Calculated properties

Q: What does r2SCAN meta-GGA give for ScZrFe10 (space group Pmmm)?
A: The quadrupole coupling size (Zr) is 43.1 MHz and the highest NQR line (Zr) is 12.9 MHz.

Q: What does r2SCAN + spin-orbit coupling give for Ni₆CoV₂ (space group #69)?
A: The magnetic anisotropy constant is 0.12 MJ/m³ and the magnetic anisotropy energy is 0.024 meV per magnetic atom.

Q: What does r2SCAN meta-GGA give for AgMnY₂ (space group #123)?
A: The colour CIELAB (L*) is 72, the colour CIELAB (a*) is 6, the colour CIELAB (b*) is 8 and the colour CIELAB (C*) is 10.

Q: What does r2SCAN meta-GGA give for Al₂V (space group #141)?
A: The interband ε2 (0.5 eV) is 103, the interband ε2 (0.75 eV) is 57, the interband ε2 (1 eV) is 42, the interband ε2 (1.25 eV) is 27, the interband ε2 (1.5 eV) is 21 and the interband ε2 (2 eV) is 17.

Task: estimate the r2SCAN meta-GGA result for AuCuZr₂ (space group #51).
Answer: computed band gap with spin-orbit coupling 0.00 eV

Q: What does r2SCAN meta-GGA give for the 99Ru Mössbauer spectrum of K3RuO4F (space group I4/mcm)?
A: The isomer shift against Ru metal (Ru) is 0.47 mm/s, the quadrupole coupling (Ru) is -0.28 mm/s, the field gradient Vzz (Ru) is -3.63 ×10²¹ V/m² and the field gradient's asymmetry (Ru) is 0.00.

Q: What does r2SCAN meta-GGA give for GaAg₄Ca₅ (space group #123)?
A: The shear modulus is 19.7 GPa, the Young's modulus is 50.8 GPa, the Poisson ratio is 0.29, the density is 4.68 g/cm³, the hydrostatic bulk modulus is 40.8 GPa and the universal anisotropy index is 0.30.

Task: estimate the r2SCAN+U result for NiMgP₂O₇ (space group #2).
Answer: log moment slope with log volume -0.04 and hydrostatic bulk modulus 38.5 GPa